According to DFT-PBEsol, TlIn3Cu2Cl4Br4 (Amm2) has a mean distance from In to its 9 nearest neighbours of 3.259 Å.